Simulation summary

Mg_Sn in ordered Si₀.₅Ge₀.₂₅Sn₀.₂₅ (P-4m2) (under +2% of biaxial strain in the (001) plane, 25% Mg) was studied in AM05, where its calculated energy gap between occupied and unoccupied states equals 0.000 eV.